Calculations on the (11-20) surface of Cd2ZnSSe2 (space group P3m1) (t_film = 10.3 Å) with r2SCAN+D4 yield an ionization potential of 6.04 eV. Calculations on the (110) surface of BaLa3 (space group P4/mmm) (t_film = 10.5 Å) with DFT-HSE06 yield a density of states within about 0.2 eV of the Fermi level of 1.411 states/eV per atom. With DFT-r2SCAN, we obtain for AgInSe2O8 (space group C2/m) a formation energy of -0.90 eV/atom. Calculations on NbV3Te8 (space group R-3m) with rVV10 yield a magnetic moment of 0.28 μB/atom.